SnCoNb (F-43m) was studied in perturbation theory (r2SCAN), where its ε∞ used in AMSET equals 22.0.
ZB gallium monoarsenide was studied in perturbation theory (r2SCAN), where its ε∞ used in AMSET equals 11.6.
BiSb3Se6 (P21/m) was studied in perturbation theory (r2SCAN), where its ε∞ used in AMSET equals 15.7.
Within perturbation theory (r2SCAN), uklonskovite (NaMg(SO4)F·2H2O) is found to have an ε∞ used in AMSET of 2.2.
Within perturbation theory (r2SCAN), RbSb (P212121) is found to have an ε∞ used in AMSET of 6.9.
Within perturbation theory (r2SCAN), chalcopyrite lithium selenoindate is found to have an ε∞ used in AMSET of 5.3.
Al2Ge2O7 (C2/c) was studied in perturbation theory (r2SCAN), where its ε∞ used in AMSET equals 3.0.
SnCdAg2Te4 (I-4) (temperature: 900, bands: hse06, carriers: electrons, doping: 19) was studied in perturbation theory (r2SCAN), where its ε∞ used in AMSET equals 11.2.
Within perturbation theory (r2SCAN), Pb2TeS (R-3m) is found to have an ε∞ used in AMSET of 17.8.
SrBiO2Cl (Cmcm) was studied in perturbation theory (r2SCAN), where its ε∞ used in AMSET equals 3.9.
Cu2GaAlSe4 (I-4) was studied in perturbation theory (r2SCAN), where its ε∞ used in AMSET equals 8.1.
Within perturbation theory (r2SCAN), CaFe2O4-type La2BaO4 is found to have an ε∞ used in AMSET of 4.2.
V2CuLiO6 (R3) (temperature: 300, bands: hse06, carriers: electrons, doping: 19) was studied in perturbation theory (r2SCAN+U), where its ε∞ used in AMSET equals 8.9.
Within perturbation theory (r2SCAN), chalcopyrite CGSe (temperature: 300, bands: hse06, carriers: electrons, doping: 19) is found to have an ε∞ used in AMSET of 9.6.
Within perturbation theory (r2SCAN+U), NaGaW2O8 (C2/c) (temperature: 900, bands: hse06, carriers: electrons, doping: 19) is found to have an ε∞ used in AMSET of 4.3.
bismuth oxyselenide (Bi2O2Se) (I4/mmm) was studied in perturbation theory (r2SCAN), where its ε∞ used in AMSET equals 10.9.
Within perturbation theory (r2SCAN), BaYCuS3 (Cmcm) is found to have an ε∞ used in AMSET of 6.0.
Within perturbation theory (r2SCAN), ReTeSe (F-43m) is found to have an ε∞ used in AMSET of 16.4.
Within perturbation theory (r2SCAN), InCdSbTe (Pmn21) (temperature: 600, bands: hse06, carriers: electrons, doping: 19) is found to have an ε∞ used in AMSET of 10.6.
Within perturbation theory (r2SCAN), SnGa4Sb2Te (I-4) (temperature: 900, bands: hse06, carriers: electrons, doping: 19) is found to have an ε∞ used in AMSET of 15.9.
rhombohedral MoLu6O12 (R-3) (temperature: 900, bands: hse06, carriers: electrons, doping: 19) was studied in perturbation theory (r2SCAN), where its ε∞ used in AMSET equals 4.7.
Within perturbation theory (r2SCAN), CsKCl2O8 (R-3m) is found to have an ε∞ used in AMSET of 2.2.